| crystal | symmetry | case | functional | remark | result |
|---|---|---|---|---|---|
| diamond cubic Si | Fd-3m | C on Si's site next to a vacancy of Si, charge +1, spin 1/2, about C3v symmetry, nucleus: Si with 4 Si at 2.35 to 2.36 Å, 5.55 Å from the atom with the most spin, mean of 3 alike | HSE06 | sensitive to the k-mesh | net spin on the atom (in its Voronoi cell) 0.013 electrons; net s spin on the atom (in its PAW sphere) 0.001 electrons; net p spin on the atom (in its PAW sphere) 0.005 electrons |
| monoclinic HfO2 | P21/c, monoclinic | iron at an interstitial site, charge -1, spin 1/2, about C1 symmetry, nucleus: Hf with 7 O at 2.04 to 2.25 Å, 4.43 Å from the atom with the most spin | HSE06 | - | net spin on the atom (in its Voronoi cell) 0.005 electrons; net d spin on the atom (in its PAW sphere) 0.004 electrons |
| 4H-SiC | - | substitutional copper impurity at the silicon site, 4H polytype, charge 0, spin 3/2, on the hexagonal site of Si, about C3v symmetry, nucleus: C with 4 Si at 1.88 to 1.89 Å, 4.75 Å from the atom with the most spin, mean of 3 alike | r2SCAN on HSE06 geometries | - | net spin on the atom (in its Voronoi cell) 0.035 electrons |
| quartz (SiO2) | P3221, trigonal | platinum at an interstitial site, charge +1, spin 1/2, about C2 symmetry, nucleus: Si with 4 O at 1.59 to 1.68 Å, 2.92 Å from the atom with the most spin, mean of 2 alike | r2SCAN on HSE06 geometries | - | net spin on the atom (in its Voronoi cell) 0.001 electrons |
| beta-Si3N4 | P63/m, hexagonal | substitutional platinum impurity at the silicon site, charge +1, spin 1/2, about Cs symmetry, nucleus: Si with 4 N at 1.71 to 1.74 Å, 3.15 Å from the atom with the most spin | PBEsol on HSE06 geometries | - | net spin on the atom (in its Voronoi cell) 0.005 electrons |
| zinc-blende SiGe | F-43m | interstitial Ge, an ordered alloy, charge +1, spin 1/2, about Cs symmetry, nucleus: Si with 4 Ge at 2.40 to 2.41 Å, 4.62 Å from the atom with the most spin | r2SCAN on HSE06 geometries | this charge is never the stable one | net spin on the atom (in its Voronoi cell) 0.036 electrons |
| cubic In2O3 | - | substitutional copper impurity at the indium site, charge 0, spin 1, on the In site with 6 O at a mean 2.18 Å, about S6 symmetry, nucleus: In with 6 O at 2.14 to 2.23 Å, 6.36 Å from the atom with the most spin, mean of 6 alike | PBEsol on HSE06 geometries | - | net spin on the atom (in its Voronoi cell) 0.000 electrons |
| InGaZnO4 | P2/m | Mn on Ga's site, Ga and Zn ordered in rows, charge +1, spin 3/2, about Cs symmetry, nucleus: Mn with 5 O at 1.78 to 2.02 Å, part of the defect and with the most spin | r2SCAN on HSE06 geometries | - | net spin on the atom (in its Voronoi cell) 2.780 electrons |